Computed values

We ran DFT (LDA) on Si2GeC [#8] and found that its DOS near EF (about ±0.2 eV) is 0.315 states/eV per atom and its mean magnitude of the group velocity on the Fermi surface is 7.966 10⁵ m/s.